DFT results

- parallel bilayer of BN midway between Ab Bc and Ab Ca stacking, stacking listed bottom to top, anions in uppercase, symmetric dual-gate doping, electronic temperature 300 K, fixed atomic positions: r²SCAN+rVV10 (remark: not checked against measurements) electronic free energy relative to Ab Bc stacking with 3×10¹³ holes per cm² 3.51 meV per unit cell, electronic free energy relative to Ab Bc stacking with 1×10¹³ holes per cm² 4.21 meV per unit cell, electronic free energy relative to Ab Bc stacking with 0.3×10¹³ holes per cm² 4.43 meV per unit cell, electronic free energy relative to Ab Bc stacking with no carriers 4.52 meV per unit cell